r2SCAN+rVV10 run on α-cristobalite SiO2(101) with 4.9 single silanols per nm², gain peak (mostly the umbrella of CH3 bonded to Si) in the infrared difference spectrum (after less before, reacting groups only, field normal to the surface, 20 cm-1 line width) of the step O-H* + SiMe3(NMe2) → O-SiMe3* + HNMe2, 1.6 nm² cell (remark: not checked against measurements; the product may have lower forms) finished: IR intensity gained per cell (single-line equivalent at equal height) = 17 km/mol